At the DFT (r2SCAN) level, Cl_O (site 1 of 3) in monoclinic SrNb2O6 [C2/m] (1 in every 18 substituted) shows an a-axis lattice constant of 10.16 angstrom, a unit-cell parameter b of 3.892 angstrom, a lattice parameter c of 7.823 angstrom, a mean dopant–nearest-neighbour distance of 2.467 angstrom and a volume change per atom of 4.601 %.